solid Sc(C11H20NO2)3 (C11H20NO2 has SMILES COCCN=C(C)C=C([O-])C(C)(C)C) (molecular crystal, space group P-1, 2 formula units per primitive cell, hypothetical packing copied from the Er analogue) was studied in r2SCAN+rVV10//rev-vdW-DF2 (remark: the same calculation in rev-vdW-DF2 missed its lab check on differences between like compounds), where its electronic sublimation energy (no vibrational corrections) equals 189.3 kJ/mol and its sublimation enthalpy at 298 K, estimated as the static lattice energy magnitude minus 2RT equals 184.4 kJ/mol.